Computed values

Mn3IrAl3Sn [P-6m2, No. 187], under biaxial strain of -1.6% in the (0001) plane by GGA-PBE → strain normal to the (0001) plane 1.011 %
InS, sheet, on the lattice of InSe by GGA-PBEsol → ionization energy 6.30 eV
zincblende GeC [F-43m, No. 216], +3.6% strain along [111], no Poisson relaxation by r2SCAN meta-GGA (remark: without LO-TO splitting) → highest zone-center phonon 660 cm⁻¹
NbW2MoS8 [P3m1] by rev-vdW-DF2 (remark: doubtful) → density of states within about 0.4 eV of the Fermi level 0.185 states/eV per atom